Formula, Symmetry, Case, Functional, Remark, Electron effective mass [electron masses]
Ba2ZrTiO6, #25, uniaxial strain ε = -0.75% along [001], WC, -, 0.89
HZO, #11, ε_biax = -1% in the (010) plane, WC, doubtful: the differences between the cells may be largely numerical noise or rounding, 0.81
CsCdIBr2, P4/mmm, on the lattice of CsPbIBr2, r2SCAN+D3(BJ), -, 0.14
Sr2SeSO2, Cc, -, GGA-PBEsol, -, 0.73
Sr2HfGeO6, #225, -, GGA-PBEsol, -, 0.37
sodium carbonate, #12, "(001) in-plane biaxial strain of +3%, no out-of-plane cell relaxation", LDA, -, 0.61
SnSrTi2O6, P4mm, -, revPBE, doubtful, 0.73
Ag5Cl3Br2, Immm, -, PBE+rVV10L+U, -, 0.23
Zr3Si3N8, R3, -, LDA, -, 1.14
ZrSSe, -, sheet, GGA-PBE, doubtful: the result may have an error that comes from the set-up or the analysis, 0.41
barium aluminum tantalate, #123, sheared by +5.4% between the [100] and [001] axes, r²SCAN, doubtful, 0.44
CdZn5S3Se3, #8, -, GGA-PBE, -, 0.13